First-principles data

With optB88-vdW, we obtain for the (1 1 0) facet of Au2Ba3Ge4 (C2/m) (8.3 Å film) a calculated energy gap of 0.0 eV.

With optPBE-vdW, we obtain for a sheet of SiTe (Cmc21) (3 layers) an electron affinity χ of 4.4 eV.

With HSE06+D3(BJ), we obtain for a neutral S vacancy (V_S) (site 2 of 6) in ordered SnS1.5Te0.5 (P1) (24-atom cell) an average DOS within approximately ±0.4 eV of the Fermi level of 0.094 states/eV per atom.

Calculations on the (0 1 0) facet of ordered Sc0.75Ga0.25N (C2/m) (7.8 Å film) with mBEEF yield an electron affinity χ of 2.8 eV.

With HSE06 hybrid DFT, we obtain for the (1 0 0) facet of PdMnSrAs2 (I-4m2) (8.3 Å film) (remark: doubtful: it includes the strain energy of another functional's geometry) a surface formation energy of 1.1 J m-2.

Calculations on a Pb dopant on an Ir site (Pb_Ir) in IrMo3 (Pm-3n) (1 in 8) with BEEF-vdW yield an average DOS within approximately ±0.4 eV of the Fermi level of 1.078 states/eV per atom.

Calculations on an Au dopant on a Hf site (Au_Hf) in rock salt HfN (1 in 27) with r2SCAN meta-GGA yield a lattice constant a of 4.538 Å, a ⟨dNN⟩ (dopant site, 6-fold coordination) of 2.447 Å and a volumetric strain based on volume per atom of 0.876 %.

Calculations on the (0 0 1) facet of CrRaS2 (P4/nmm) (9.1 Å film) with HSE06 hybrid DFT (remark: doubtful) yield a calculated energy gap of 1.0 eV.

Calculations on Ga2In2BAs5 (I-4m2) with GGA-PBEsol yield a lowest zone-center optical phonon frequency (negative if imaginary) of 42.67 cm^-1.

Calculations on Cu4Pt3 (C2/m) with GGA-PBEsol yield an enthalpy of formation of -0.1 eV atom⁻¹.

Calculations on a neutral Si vacancy (V_Si) (site 2 of 4) in Sn3Si4 (C2/m) (42-atom cell, Sn-rich) with GGA-PBEsol yield an E_f of 1.7 eV.

Calculations on the (0 0 1) facet of CaSe2O5 (C2/c) (5.4 Å film) with BEEF-vdW yield an electron affinity χ of 2.8 eV.

Calculations on the (0001) facet of ThFr2I6 (P-3m1) (13.7 Å film) with HSE06 hybrid DFT yield a calculated energy gap of 4.2 eV.

With r2SCAN meta-GGA, we obtain for the (10-10) surface of Mg3Ir2RhIn3 (P-62m) (19.9 Å film) a mean distance to the closest neighbouring atom of 2.717 Å, a distance between the top and bottom atomic planes of the slab of 18.22 Å and a minimum atomic pair distance r_min of 2.629 Å.

Calculations on a neutral O vacancy (V_O) (next to 1 Nb) in NbSr2O4 (I4/mmm) (35-atom cell, from the pure elements) with HSE06 hybrid DFT (remark: doubtful: it includes the strain energy of another functional's geometry) yield an E_f of 5.6 eV.

With PET-OMat-S (machine-learned potential), we obtain for Ni2PtCo (I4/mmm) a lowest zone-center optical phonon frequency (negative if imaginary) of 149.6 cm^-1.

Calculations on the (1 0 0) facet of Al5Ni2Zr (I4/mmm) (6.0 Å film) with HSE06 hybrid DFT yield a calculated energy gap of 0.0 eV.

With r2SCAN meta-GGA, we obtain for the (1 0 0) facet of Ga2Ca2Sr (I4/mmm) (9.7 Å film) a WF of 2.6 eV.

Calculations on a neutral Ni vacancy (V_Ni) in InNi2Mg (P4/mmm) (32-atom cell, from the pure elements) with r²SCAN+rVV10 yield an E_f of 0.2 eV.

With optB88-vdW, we obtain for a neutral Al-on-Zn antisite in Ca5Zn2Al (Fmmm) (32-atom cell, from the pure elements) (remark: doubtful: it includes the strain energy of another functional's geometry) an E_f of -0.1 eV.

With r²SCAN+D4, we obtain for the (11-20) facet of AuCa2O2Br (R-3m) (9.4 Å film) a calculated direct band gap of 2.561 eV.

Calculations on a neutral Nb vacancy (site 1 of 2) in SnZrNb2S8 (P3m1) (48-atom cell) with DFT-LDA yield an average DOS within approximately ±0.4 eV of the Fermi level of 0.303 states/eV per atom.

With HSE12s+SOC, we obtain for the (1 1 0) facet of ordered IrIn0.5Ga0.5 (P4/mmm) (6.3 Å film) an average DOS within approximately ±0.2 eV of the Fermi level of 0.540 states/eV per atom.

Calculations on a nanosheet of Sn2VSe6 (R-3) (2 layers) with optB88-vdW (remark: doubtful: the cells may differ in a second way, such as a distortion that only some of them made, so their differences needn't come from the stated change) yield an average DOS within approximately ±0.2 eV of the Fermi level of 0.276 states/eV per atom.